Compound	Symmetry	Case	Method	Result
O₄Zn₂Zr	Pbam	-	r²SCAN	volume 12 Å³ per atom
Ge₂W	I4/mmm	+1.5% uniaxial strain along [100], other dimensions held	optB88-vdW	average DOS within approximately ±0.2 eV of the Fermi level 0.317 states/eV per atom; mean Fermi speed 4.364 10⁵ m/s; energy difference ΔE with respect to the unstrained lattice 3.215 meV per atom; uniaxial tensile stress (negative in compression) 4.370 GPa